Computed values

## reaction Mo(NH3)(Cp)* → Mo(NH3)* + (Cp)* on Mo/N-terminated β-Mo2N(001)
optB88-vdW//rev-vdW-DF2 results
remark: this method puts whole depositions too far uphill
reaction energy at infinite separation of the adsorbed species: 0.04 eV

## zinc-blende InSb (F-43m), Mg on In's site, in the growth that favours it most, with chemical potentials relative to the elements of -0.82 eV for Mg and -0.41 eV for In
r2SCAN+rVV10 with HSE06 band edges results
remark: an unsure finite-size correction; not checked against measurements
formation energy E_f of the defect with charge -1 for a Fermi level at the top of the valence band: 0.66 eV
defect formation energy E^f for a mid-gap Fermi level: 0.48 eV